Calculated properties

An isolated P solute atom in Ti4Ge3Si [P21/m, #11] was studied in r2SCAN meta-GGA (remark: it replaces Ge; with a chemical potential of 0.0 eV for the replaced atom), where its solution enthalpy referenced to the pure solute element equals -0.87 eV.